{"compound": "gaseous SnF4(C2H4)", "system": "name: (ethylene)tetrafluorotin", "method": "ωB97X-D3(BJ)", "largest F-Sn-F angle [degrees]": 118}